compound, space group, case, method, remark, result
N3≡Ga• dangling bond near the Si3N4/GaN polar-face interfaces, -, "0.6 Å into the GaN from interface 1, the Ga face, (0001), of GaN against Si3N4, total charge 0, reaction: Ga-H + HF → Ga-F + H2", HISS, one path at one site in one model; the start is hardly a minimum; not checked against measurements, energy of the initial state relative to the neutral passivated site alone and HF in the gas 1.79 eV
"initially bare amorphous Al2O3, after adsorbing 5.4 HF per nm²", -, 1.11 nm² cell, r²SCAN+rVV10, "a rebuilt layer, which a real surface needn't reach; from a provisional projection; one patch of a glass that a learned potential made; the slab may be too thin", mean ICOHP of the intact back bonds to O before the modification (surface Al bonded to 1 F of the added atoms) -6.12 eV; mean ICOHP of the intact back bonds to O after the modification (surface Al bonded to 1 F of the added atoms) -5.81 eV
monoclinic HfO2(-111) fluorinated to 18.3 F atoms/nm², -, "N atom (bonded to 2 C and Si, and to Hf of the surface; one of 2 alike) of intact adsorbed SiMe2(NMe2)2, areal coverage of 0.76 per square nanometer", PBEsol ΔSCF on r²SCAN+rVV10 geometries, "its lab check passed, but had no case like this; the surface is metastable, as it has a lower form; a bond of the surface opens", "core-level N 1s binding energy (from the vacuum level of the adsorbate-free surface, calibrated to one measured line) 406.63 eV"
amorphous form of InGaZnO4, -, "In atom (with a share of the trapped electrons; neighbours O at 2.10, 2.13, 2.15 and 2.20 Å; nearest metal Ga at 2.97 Å; 3.29 Å from the defect) at interstitial H (charge -1; as a hydroxyl; nearest metals Zn at 2.4 Å, Ga at 2.4 Å, Zn at 2.7 Å, In at 3.1 Å and In at 3.3 Å)", DFT (r2SCAN), "such values missed their lab check, which had only other elements; a learned potential made the glass; metals trap two of the electrons, and in HSE06 such forms are almost never as stable as charge +1; includes a lasting rearrangement of the glass", quadrupole coupling C_Q of ¹¹⁵In 241 MHz; field-gradient asymmetry η 0.31
pseudomorphic Ru on Zn(0001), -, -, rev-vdW-DF2, the same calculation in r2SCAN+rVV10 missed its lab check on wetting, "energy per atom to add monolayer 1 from the unstrained bulk metal (negative if it wets) 1.15 eV; energy per atom to add monolayer 2 from the unstrained bulk metal 0.01 eV; energy per atom to add monolayer 3 from the unstrained bulk metal -0.04 eV; change in surface energy from the first monolayer, against the bulk metal 3.09 J/m²; binding energy per atom of the first monolayer against free atoms (positive if bound) 6.01 eV; energy per atom to bury the first monolayer under the substrate's top layer -0.73 eV"
gas-phase dissociation ZrF4(NMe3)⁻ → ZrF4⁻ + NMe3, -, -, ωB97M-V//ωB97X-D3(BJ), not checked against measurements; the ion is at best metastable; a dipole-bound anion wouldn't show in this basis, dissociation energy at 0 K 0.44 eV
NbSi2 (niobium disilicide), "P6222, no. 180", "free-standing 0.65 nm diameter [0001] nanowire, wire stoichiometry Nb5Si10, 15 atoms in the 1D unit cell, temperature 300 K, axial current flow", RPBE on rescaled r²SCAN geometries, not checked against measurements; partly reconstructed from the ideal cut, ballistic conductance 2.83 G₀; ballistic conductance per cross-sectional area 0.647 ×10¹⁵ S/m²; ratio to the bulk's ballistic conductance per area 1.90; ratio to the bulk's conductivity (at the same constant relaxation time) 1.55
the reaction SiHOC(CF3)(CHC(CF3)(O))* → hfac* + SiH* on Ir(111), -, hfac: hexafluoroacetylacetonate, optB88-vdW//rev-vdW-DF2, not checked against measurements, reaction energy (each species adsorbed separately) 0.37 eV
the reaction WO(C2H5)Cl3* → WOCl3* + C2H5* on W(110), -, -, optB88-vdW//rev-vdW-DF2, "the same calculation in rev-vdW-DF2 missed its lab check; a lower path, on which other bonds change too, may exist; only an estimate, as no saddle converged", activation barrier from the adsorbed reactant 0.98 eV
amorphous In-Ga oxide (In:Ga = 1:1), -, "O atom (bonded to 2 In and 1 Ga at 1.83 to 2.09 Å), defect-free, quenched sample 1", HSE06 on r²SCAN geometries, such values missed their lab check; a learned potential made the glass, quadrupole coupling C_Q of ¹⁷O 5.18 MHz
rock-salt magnesium monoxide, -, "vacancy on the Mg sublattice, charge -1, spin 1/2, about C4v symmetry, nucleus: O with 5 Mg at 1.99 to 2.06 Å, 3.06 Å from the atom with the most spin, mean of 4 alike", DD-PBE0 on HSE06 geometries, "HSE06, which gave the structure, may spread the hole too far", isotropic ¹⁷O hyperfine coupling a -2.96 MHz; axial ¹⁷O hyperfine coupling b (A∥ = a + 2b) -3.77 MHz; quadrupole coupling eQVzz/h of ¹⁷O 1.21 MHz; net spin on the atom (in its Voronoi cell) 0.020 electrons
Rh(001)/P4mm-BaTiO3(001)/Rh(001) junction in short circuit, -, "17 cation planes thick, ending in BaO, fcc Rh strained to fit the film, abrupt single-domain model", PBEsol with a finer k-mesh on r²SCAN+rVV10 geometries, the same calculation in r2SCAN+rVV10 missed its lab check; a band edge may be pinned at the Fermi level; includes any change in the interface's bonding, change in the electron barrier on polarization switching (pointing away from the electrode minus toward it) -0.32 eV